Calculated properties

| formula | symmetry | case | functional | remark | result |
|---|---|---|---|---|---|
| low-density a-InGaZnO4 model with ρ = 5.53 g·cm⁻³ | - | In atom (bonded to 6 O; 3.42 Å from the defect) at interstitial H (charge -1; as a hydroxyl; nearest metals In at 2.6 Å, Ga at 2.6 Å, Ga at 3.1 Å, In at 3.3 Å and Ga at 3.4 Å) | r2SCAN | not checked against measurements; a learned potential made the glass; metals trap two of the electrons, and in HSE06 such forms are almost never as stable as charge +1; without the cell's charged background, about 0.2 eV higher per unit of positive charge; with the core hole its sign may differ | initial-state In 1s binding-energy shift (relative to its element's mean in the defect-free film) -0.06 eV; initial-state In 1s binding-energy shift (relative to the same atom without the defect) -0.09 eV |
| ZnO | - | native oxygen interstitial, charge +1, spin 1/2, about C1 symmetry | HSE06 | - | net spin on all the O atoms 0.96 electrons; net spin on all the Zn atoms 0.04 electrons |
| orthorhombic LuCoGe2 | #63 | r2SCAN structure, axes a < c < b | r2SCAN + SOC | - | product ρλ of resistivity and mean free path (constant mean free path, along a) 11.3 ×10⁻¹⁶ Ω m²; product ρλ of resistivity and mean free path (constant mean free path, along b) 38.3 ×10⁻¹⁶ Ω m²; product ρλ of resistivity and mean free path (constant mean free path, along c) 8.96 ×10⁻¹⁶ Ω m²; product ρλ of resistivity and mean free path (constant mean free path, from the conductivity's mean over directions) 13.3 ×10⁻¹⁶ Ω m² |
| bare (110) face of molybdenum | - | reaction [CH3S]* + MoCl5 → Cl* + [CH3S]MoCl4 at a full inhibitor layer of methanethiol (bound by MeSH → CH3S* + ½ H2; 7.8 per nm²), 1.54 nm² cell, gas at 10 Pa | transition-state theory on r2SCAN+rVV10 | not checked against measurements; each molecule is taken to wait as the bound ion; from a constrained structure, not a true saddle; the adsorbed precursor is ionized, so this holds only at about one per cell; the separated products may be too high; with estimated vibrations | log10 of the net rate per site in s⁻¹, ignoring competing reactions (250 °C) -4.9; log10 of the net rate per site in s⁻¹, ignoring competing reactions (400 °C) -1.2; log10 of the net rate per site in s⁻¹, ignoring competing reactions (550 °C) 1.2 |
| YPdSn | Pnma | r2SCAN structure, axes b < a < c | LAK | - | ballistic conductance per area (across the (111) plane) 0.429 ×10¹⁵ S/m² |
| Li2IrGa | F-43m | r2SCAN structure | PBEsol + Boltzmann transport with a constant mean free path | not checked against measurements | transverse orbital magnetoresistance Δρ/ρ (averaged over three axes, with field times mean free path at 100 T nm) 0.56 %; transverse orbital magnetoresistance Δρ/ρ (averaged over three axes, with field times mean free path at 1000 T nm) 20 %; longitudinal orbital magnetoresistance Δρ/ρ (averaged over three axes, with field times mean free path at 100 T nm) 0.23 %; longitudinal orbital magnetoresistance Δρ/ρ (averaged over three axes, with field times mean free path at 1000 T nm) 5.3 % |
| ordinary oxygen site in the vicinity of the interface of amorphous HfO2 on amorphous In3GaZn2O8 | - | 1.7 Å into the amorphous In3GaZn2O8 from interface 1, total charge +1, reaction: O-H → H on another O, sought towards the channel's middle | HSE06 | one path at one site in one model; the products have a lower arrangement; not checked against measurements | reverse barrier 0.47 eV; reaction energy (final less initial state) 0.31 eV |
| gaseous Mo | - | name: molybdenum atom | ωB97M-V//ωB97X-D3(BJ) | not checked against measurements | adiabatic electron affinity 0.62 eV |
| amorphous HfO2 with 6.7 OH/nm² | - | reaction Hf(NEtMe)4 → HfC12H32N4(H)* (in which the surface's O-H bond parts, with what it took from the surface in brackets; Hf(NEtMe)4 = tetrakis(ethylmethylamido)hafnium) at a full inhibitor layer of aniline (bound by aniline + OH* → C6H6N* + H2O; 4.2 per nm²), less one molecule per cell,, 1.19 nm² cell, gas at 10 Pa | transition-state theory on optB88-vdW//r2SCAN+rVV10 | not checked against measurements; crowded by its periodic images; one patch of a glass that a learned potential made; the product can fall back, so it assumes a further step that takes 1 s; with estimated vibrations | log10 of the net rate per site in s⁻¹, ignoring competing reactions (150 °C) -2.2; log10 of the net rate per site in s⁻¹, ignoring competing reactions (250 °C) -5.6; log10 of the net rate per site in s⁻¹, ignoring competing reactions (350 °C) -8.0 |
| gaseous Mo(NCMe)2 | - | name: bis(acetonitrile)molybdenum | ωB97M-V//ωB97X-D3(BJ) | spin-contaminated | C 2p share of the extra electron's orbital in the relaxed anion 40 %; N 2p share of the extra electron's orbital in the relaxed anion 23 %; C 2s share of the extra electron's orbital in the relaxed anion 13 %; Mo 4d share of the extra electron's orbital in the relaxed anion 9 %; H 1s share of the extra electron's orbital in the relaxed anion 5 %; share of the extra electron's orbital in the relaxed anion that lies outside the free atoms' occupied shells 8 % |
| tetragonal WSi2 | #139 | B randomly substituted for Si, 3.2 per 100 lattice sites, or 5% of the Si sites, atoms at rest, averaged over directions | r2SCAN + Kubo-Greenwood on PBEsol geometries | not checked against measurements; the extrapolation to zero broadening is over 20% unsure; the host has few or slow carriers, so it may be off severalfold | residual resistivity 9.3 μΩ cm; residual resistivity per defect concentration 2.9 μΩ cm per % of sites |
| amorphous In-Ga-Zn-O (In:Ga:Zn = 10:1:1) | - | O atom (bonded to 3 In and 1 Ga; 3.75 Å from the defect) at interstitial H (charge +1; as a hydroxyl; nearest metals In at 2.6 Å, In at 2.6 Å, In at 3.0 Å, In at 3.1 Å and In at 3.2 Å) | LAK on r2SCAN geometries | such values missed their lab check; a learned potential made the glass; includes a lasting rearrangement of the glass | quadrupole coupling C_Q of ¹⁷O 1.58 MHz |
| TiN(001)/a-HfO2/TiN(001) stack with 5.2 extra O atoms per nm² | - | Ti atom (bonded to 2 O at 1.85 to 2.20 Å and 4 N at 2.07 to 2.15 Å; bonded to the added O; in the electrode's outer plane) at O on N's site (in the electrode's outer plane) in a stack | r2SCAN | one small model of the interface; the stack has a lower, rebuilt form | Bader charge of Ti (ground state) 2.04 e |
| an isolated pair of neutral Ti and Cs atoms | - | lowest electronic state found, spin-unrestricted | scalar-relativistic CCSD(T) | unlike r2SCAN's | net number of unpaired spins (0.4 Å apart) 3 |
| TiN | - | vacancy-mediated palladium diffusion on the titanium sublattice, path: the lowest for long-range travel | PBEsol | not checked against measurements | migration barrier 3.02 eV |
| elementary step NH3* + * → NH2* + H* on θ-CuAl2(001) with Al termination | - | - | RPBE//rev-vdW-DF2 | not checked against measurements | reaction energy (each species adsorbed separately) -0.30 eV |